Simulation summary

* Si2GeSn [P-6m2, no. 187], biaxial ε∥ = +2.4%, (0001) plane: DFT-PBEsol lattice strain Δd/d0 of the (0001) planes -0.980 %
* Bi4OSe4Te [Cm]: r²SCAN+rVV10 harmonic average of the effective mass of holes over crystal directions 0.278 m_0
* Mn11Fe12C6 [Fm-3m, no. 225]: DFT-PBE heat of formation 0.01 eV atom⁻¹
* Sn4GeSiO8 [P3m1, no. 156]: DFT-PBEsol (remark: doubtful) harmonic average of the effective mass of holes over crystal directions 0.867 m_0